{"compound": "gas-phase dissociative ionization e⁻ + RuCpH(CO)2 → RuCp(CO)2 + H⁺ + 2 e⁻", "method": "r2SCAN-D4//ωB97X-D3(BJ)", "remark": "not checked against measurements", "Eth (thermochemical, 0 K) [eV]": 16.73}
{"compound": "atomic F adsorbed on Ru/Si-terminated CsCl-type RuSi(110)", "method": "detailed balance with unit sticking on RPBE//rev-vdW-DF2", "remark": "the same calculation in rev-vdW-DF2 missed its lab check on binding energies", "base-10 logarithm of the desorption rate constant in s⁻¹ at 200 °C": -30.9, "base-10 logarithm of the desorption rate constant in s⁻¹ at 300 °C": -23.0, "base-10 logarithm of the desorption rate constant in s⁻¹ at 400 °C": -17.4}
{"compound": "Ag_Mo substitutional defect in the outermost plane of the stepped Mo(321) facet", "method": "RPBE on rescaled rev-vdW-DF2 geometries", "remark": "the same calculation in rev-vdW-DF2 missed its lab check on pure metals", "formation energy of substitutional Ag on the Mo site (referenced to the elemental solids) [eV]": -0.23, "energy of the impurity at this site relative to the same kind of site 4.0 Å deep (negative means more stable here) [eV]": -2.15}
{"compound": "clean TiSi2(001) with the C54 structure", "system": "reaction HfCp2Me2 → C12H15Hf* + H* (by C-H scission; HfCp2Me2 = bis(cyclopentadienyl)dimethylhafnium), 1.57 nm² periodic slab, gas held at 10 Pa", "method": "transition-state theory on optB88-vdW//r2SCAN+rVV10", "remark": "r2SCAN+rVV10 missed its lab check on sticking probabilities; a lower, reacted state exists; the slab has a lower form", "kB T² d ln k/dT for the reaction from the adsorbed state at 250 °C [eV]": 0.47, "log10 of the forward rate constant from the adsorbed state (s⁻¹) at 250 °C": 7.5, "log10 of the reactive sticking coefficient at 250 °C": 0.0}